TaSi₃C₂Ge₂(11-20) slab in P3m1, 5.1 Å film | GGA-PBEsol | average distance from each atom to its closest neighbor: 1.999 Å | slab thickness between the outermost nuclei: 4.649 Å | shortest nearest-neighbor distance: 1.774 Å
PtSnV₂S₄Se₄, 2D sheet | GGA-PBE | average distance from each atom to its closest neighbor: 2.467 Å | separation of the outermost nuclei along the surface normal: 3.121 Å | cell length a: 6.965 Å | b: 12.65 Å | mean Sn–neighbor distance (6 nearest neighbors): 2.655 Å | mean Pt–neighbor distance (6 nearest neighbors): 2.499 Å
MnP-type chromium monophosphide(100) slab, 10.7 Å film | GGA-PBE (remark: doubtful) | average distance from each atom to its closest neighbor: 2.314 Å | slab thickness between the outermost nuclei: 9.840 Å | shortest nearest-neighbor distance: 2.292 Å
aluminium monoselenide (AlSe) in C2/m, 2D sheet, 4 layers | r²SCAN+D3(BJ) | average distance from each atom to its closest neighbor: 2.449 Å | separation of the outermost nuclei along the surface normal: 19.69 Å
Al6P3Sb2As in C2, (100) surface, 18.4 Å film | GGA-PBE | average distance from each atom to its closest neighbor: 2.443 Å | slab thickness between the outermost nuclei: 17.18 Å | shortest nearest-neighbor distance: 2.342 Å
rutile molybdenum(IV) oxide(001) slab in P4₂/mnm, 7.9 Å film | GGA-PBEsol | average distance from each atom to its closest neighbor: 1.901 Å | slab thickness between the outermost nuclei: 5.991 Å | shortest nearest-neighbor distance: 1.874 Å
PtSnS₂Se₂ in Pm, 2D sheet, 1 layer | r²SCAN+rVV10 | average distance from each atom to its closest neighbor: 2.472 Å | separation of the outermost nuclei along the surface normal: 2.912 Å | cell length a: 3.676 Å | b: 6.345 Å
HgCdSTe(11-20) slab in P3m1, 4.5 Å film | GGA-PBE | average distance from each atom to its closest neighbor: 2.555 Å | slab thickness between the outermost nuclei: 3.106 Å | shortest nearest-neighbor distance: 2.477 Å
tetragonal scheelite bismuth orthovanadate(001) slab, 11.6 Å film | r²SCAN | average distance from each atom to its closest neighbor: 1.823 Å | slab thickness between the outermost nuclei: 10.44 Å | shortest nearest-neighbor distance: 1.664 Å
12R-lead diiodide, 2D sheet, 1 layer | PBE+D3(BJ) | average distance from each atom to its closest neighbor: 3.243 Å | separation of the outermost nuclei along the surface normal: 3.834 Å | cell length a: 4.531 Å
intermetallic Cu₃Sn(0001) slab in P6₃/mmc, 4.2 Å film | LDA | average distance from each atom to its closest neighbor: 2.544 Å | slab thickness between the outermost nuclei: 2.487 Å | shortest nearest-neighbor distance: 2.482 Å
terbium lanthanum telluride (TbLaTe₆) in Amm2, 2D sheet, 1 layer | PBE+D3(BJ) (remark: not the ground state) | average distance from each atom to its closest neighbor: 3.138 Å | separation of the outermost nuclei along the surface normal: 9.250 Å | cell length a: 4.352 Å
iron nickel boride (FeNi₃B₂) in Fmm2, (110) surface, 5.4 Å film | GGA-PBEsol (remark: not the ground state) | average distance from each atom to its closest neighbor: 2.017 Å | slab thickness between the outermost nuclei: 4.547 Å | shortest nearest-neighbor distance: 1.952 Å
intermetallic NiFe(001) slab in P2/m, 14.4 Å film | GGA-PBE | average distance from each atom to its closest neighbor: 2.485 Å | slab thickness between the outermost nuclei: 12.26 Å | shortest nearest-neighbor distance: 2.478 Å
Sr2ZrTiO6 in I4/m, (100) surface, 5.6 Å film | GGA-PBEsol | average distance from each atom to its closest neighbor: 2.003 Å | slab thickness between the outermost nuclei: 4.776 Å | shortest nearest-neighbor distance: 1.764 Å
rock salt barium monotelluride(110) slab, 10.0 Å film | GGA-PBE | average distance from each atom to its closest neighbor: 3.400 Å | slab thickness between the outermost nuclei: 7.498 Å | shortest nearest-neighbor distance: 3.377 Å
AlScInYN₄(010) slab in Cm, 8.8 Å film | GGA-PBE | average distance from each atom to its closest neighbor: 1.996 Å | slab thickness between the outermost nuclei: 7.360 Å | shortest nearest-neighbor distance: 1.838 Å
intermetallic Mg₃Bi(111) slab in Pm-3m, 10.5 Å film | GGA-PBEsol | average distance from each atom to its closest neighbor: 3.184 Å | slab thickness between the outermost nuclei: 7.861 Å | shortest nearest-neighbor distance: 3.160 Å
silver(I) chloride (AgCl), (001) slab, about 11 Å thick, with Cu for the outermost Ag | r²SCAN | average distance from each atom to its closest neighbor: 2.472 Å | separation of the outermost nuclei along the surface normal: 8.145 Å | distance from a substituent to the closest unsubstituted atom of the slab: 2.307 Å
ZnSb2O6 in P42/mnm, (100) surface, 4.7 Å film | GGA-PBEsol | average distance from each atom to its closest neighbor: 1.934 Å | slab thickness between the outermost nuclei: 4.504 Å | shortest nearest-neighbor distance: 1.886 Å
hafnium zirconium carbide (HfZrC₂) in P4/mmm, (110) surface, 4.7 Å film | GGA-PBE | average distance from each atom to its closest neighbor: 2.214 Å | slab thickness between the outermost nuclei: 2.242 Å | shortest nearest-neighbor distance: 2.189 Å
Pt₃HfS₃Se₅ in Pm, 2D sheet, 1 layer | r²SCAN+D3(BJ) | average distance from each atom to its closest neighbor: 2.460 Å | separation of the outermost nuclei along the surface normal: 3.055 Å | cell length a: 3.649 Å | b: 12.32 Å
FeCoB2 in Amm2, (010) surface, 7.2 Å film | GGA-PBE | average distance from each atom to its closest neighbor: 1.935 Å | slab thickness between the outermost nuclei: 5.652 Å | shortest nearest-neighbor distance: 1.771 Å
LiGaO2 in Pna21, (010) surface, 9.6 Å film | r²SCAN | average distance from each atom to its closest neighbor: 1.840 Å | slab thickness between the outermost nuclei: 8.129 Å | shortest nearest-neighbor distance: 1.738 Å